Simulation summary

Formula & Space group & Functional & Remark & Result \\
\hline
U2Ni21B6 & Fm-3m & r²SCAN & - & V$_{zz}$ at the U nucleus 0.00 ×10²¹ V/m²; V$_{zz}$ at the B nucleus 0.29 ×10²¹ V/m²; (V$_{xx}$ − V$_{yy}$)/V$_{zz}$ at the B site 0.00; magnitude of the B quadrupole coupling constant 0.285 MHz; maximum boron nuclear quadrupole resonance (NQR) frequency 0.143 MHz \\
La$_{7}$Co$_{2}$Ga$_{2}$ & Cmmm & r²SCAN & - & bulk resistivity times mean free path along the axis where the product is largest 28.2 ×10⁻¹⁶ Ω m² \\
SrMgAu & P4/nmm & r²SCAN & metallic, and in good metals electrons carry most of the heat & B/G 2.80; longitudinal elastic wave velocity (v$_{l}$) 3.13 km/s; sound velocity v$_{T}$ (shear mode) 1.54 km/s; average speed of sound 1.73 km/s; θ$_{Debye}$ 172 K; lower limit of lattice thermal conductivity 0.39 W m⁻¹ K⁻¹ \\
MnFeB & Pnma & r²SCAN & - & Bader partial charge averaged over Mn sites 0.70 e; Bader partial charge averaged over Fe sites 0.13 e; Bader partial charge averaged over B sites -0.83 e \\
MgHfPd$_{2}$ & Fm$\bar{3}$m & r²SCAN & metallic, and in good metals electrons carry most of the heat & B/G 3.11; longitudinal elastic wave velocity (v$_{l}$) 4.44 km/s; sound velocity v$_{T}$ (shear mode) 2.11 km/s; average speed of sound 2.37 km/s; θ$_{Debye}$ 275 K; lower limit of lattice thermal conductivity 0.73 W m⁻¹ K⁻¹ \\
ZrRh$_{4}$Zn$_{2}$In & P4/mmm & r²SCAN & - & V$_{zz}$ at the Zr nucleus 0.65 ×10²¹ V/m²; (V$_{xx}$ − V$_{yy}$)/V$_{zz}$ at the Zr site 0.00; magnitude of the Zr quadrupole coupling constant 2.75 MHz; maximum zirconium nuclear quadrupole resonance (NQR) frequency 0.825 MHz; V$_{zz}$ at the Rh nucleus -3.06 ×10²¹ V/m²; (V$_{xx}$ − V$_{yy}$)/V$_{zz}$ at the Rh site 0.58 \\
W5Mo7 & C2/m & r²SCAN & - & ε$_{2}$ at 3 eV excluding the intraband (Drude) term 25; ε$_{2}$ at 5 eV excluding the intraband (Drude) term 26 \\
InCrI$_{6}$ & C2 & HSE & - & calculated direct band gap 2.14 eV; calculated electronic band gap E$_{g}$ with SOC included 1.84 eV \\
Sn2SCl2 & P21/m & r2SCAN+rVV10 & - & density-of-states mass of conduction electrons 1.4 m_e; CB effective density of states at 300 K 4.4e+19 cm^-3; energy offset of the second conduction band from the first 0.26 eV; hole effective mass 3.2 m_e; m$_{dh}$* 4.4 m_e; effective density of states at the valence band edge at 300 K 2.3e+20 cm^-3 \\
Sc$_{2}$RuGa$_{3}$ & P6$_{3}$/mmc & r²SCAN & - & Fermi-level density of states 0.59 per eV per atom \\
CsNa3TiO4 & P-1 & r²SCAN & - & C$_{24}$ 5.8 GPa; C$_{25}$ 1.2 GPa; C$_{26}$ 3.6 GPa; C$_{34}$ 5.4 GPa; C$_{35}$ 1.0 GPa; C$_{36}$ 1.7 GPa \\
YPd$_{3}$Ga$_{2}$ & P6/mmm & r²SCAN & - & V$_{zz}$ at the Y nucleus 0.39 ×10²¹ V/m²; (V$_{xx}$ − V$_{yy}$)/V$_{zz}$ at the Y site 0.00; V$_{zz}$ at the Pd nucleus -4.24 ×10²¹ V/m²; (V$_{xx}$ − V$_{yy}$)/V$_{zz}$ at the Pd site 0.90; magnitude of the Pd quadrupole coupling constant 67.7 MHz; maximum palladium nuclear quadrupole resonance (NQR) frequency 18.2 MHz \\
Ag$_{3}$CmS$_{3}$ & R$\bar{3}$ & r²SCAN & - & calculated direct band gap 1.29 eV \\
Na2NbO2(AsO4) & C2/c & r2SCAN shifted to the HSE06 gap & - & refractive index n$_{b}$ at 589 nm 1.79; n$_{a}$(589 nm) 1.83; index of refraction at 589 nm for light polarized perpendicular to the ab-plane 1.88 \\
Y2In3 & Fdd2 & r²SCAN & - & smallest indium–indium separation d$_{min}$ 3.00 Å; minimum Y–In interatomic distance 3.20 Å \\
Cs2NaC6N9 & P63/m & r²SCAN & - & modulus of rigidity 6.4 GPa; Young's modulus E 16.9 GPa; ν 0.33; crystallographic density D$_{x}$ 2.58 g/cm³; bulk modulus under hydrostatic loading 15.2 GPa; universal anisotropy index A^U 1.8 \\